First-principles data

At the BEEF-vdW level, NiCo2Fe5 (space group I4/mmm, tetragonal) ((001) plane strained biaxially by +1%) shows a density of states within about 0.2 eV of the Fermi energy of 0.846 states/eV per atom, an electron spin polarization in an energy window around EF of -64.79 % and a maximum site-projected spin moment of 2.727 μB.
At the r2SCAN level, Ga2Co4Y2La (space group C2/m, monoclinic) (+0.75% uniaxial deformation along [001]) shows a mean atomic volume of 18.8 A^3/atom.
At the r²SCAN+D3(BJ) level, OsAs6O12 (space group R-3, rhombohedral) shows a magnetization M of 0.11 μB per atom.
At the r2SCAN level, Ti3VO8 (space group C222) (-2.25% biaxial strain in the (100) plane) (remark: doubtful: the cells may be in different spin or electronic states, so their differences needn't come from the stated change) shows a shortest O–X distance (X in the first shell) of 1.908 Å.